Formula, Symmetry, Theory, Result
ZrRuNiAl, "F-43m, cubic", r²SCAN, density of states within about 0.2 eV of the Fermi level 0.665 states/eV per atom; mean Fermi velocity 3.889 10⁵ m/s; shear modulus (Hill average) 50.41 GPa; Young's modulus (Hill average) 138.5 GPa; elastic constant C11 212.8 GPa; elastic constant C12 167.0 GPa
TiRu2RhAl2, "Cmmm, orthorhombic", GGA-PBEsol, formation energy -0.84 eV/atom